| compound | symmetry | theory | shortest Ba nearest-neighbor distance [angstrom] |
|---|---|---|---|
| monoclinic BaSb$_{2}$ | P2$_{1}$/m | DFT-PBE | 3.555 |